Computed values

* amorphous HfO2 with 6.7 OH per nm², full inhibitor layer of p-toluidine (bound by toluidine + OH* → C7H8N* + H2O), 1.19 nm² cell, 4.2 molecules per nm²: r²SCAN+rVV10 (remark: one patch of a glass that a learned potential made; the full layer is unfavourable at 200 °C and 100 Pa) widest opening diameter with the most weakly bound molecule removed 2.7 Å, surface coverage θ from the molecules' van der Waals radii 0.98, D_max of the openings in the layer 0.4 Å, average height of each molecule's highest atom above the surface 5.1 Å
* bare W(110) slab, full inhibitor layer of 1,2-ethanedithiol (bound by ethanedithiol → C2H5S2* + ½ H2), grafting density 3.4 molecules/nm², 1.48 nm² simulation cell: r²SCAN+rVV10 (remark: a denser layer of further products may form) widest opening diameter with the most weakly bound molecule removed 2.7 Å, surface coverage θ from the molecules' van der Waals radii 0.90, D_max of the openings in the layer 2.0 Å, average height of each molecule's highest atom above the surface 4.3 Å